Computed values

gas-phase reaction GaH2(NEt2) → GaH3 + EtN=CHMe; transition-state theory on CCSD(T)//PBE0-D3(BJ) (remark: not checked against measurements); log10 of the first-order rate coefficient at the high-pressure limit, in s⁻¹, at 200 °C: -2.9; log10 of the first-order rate coefficient at the high-pressure limit, in s⁻¹, at 300 °C: -0.1; log10 of the first-order rate coefficient at the high-pressure limit, in s⁻¹, at 400 °C: 1.9